{"formula": "BaSr2MgBr8", "sg": "P2/m", "xc": "r2SCAN+rVV10", "energy above hull [meV/atom]": 92, "cohesive energy [eV/atom]": 3.84, "density [g/cm³]": 3.84}
{"formula": "CsSrCu2Cl6", "sg": "P-1", "xc": "r2SCAN+U+rVV10", "energy above hull [meV/atom]": 59, "density [g/cm³]": 3.48}